Computed values

compound & symmetry & functional & resistivity times mean free path along worst axis [×10⁻¹⁶ Ω m²] \\
\hline
Sc3Mg2Pd & Cmmm & r²SCAN & 27.8 \\
AlAu5Pd6 & Cmmm & r²SCAN & 13.9 \\
WZrGe & Pnma & r²SCAN & 30.2 \\
Ni4BaAs2 & Cmmm & r²SCAN & 39.8 \\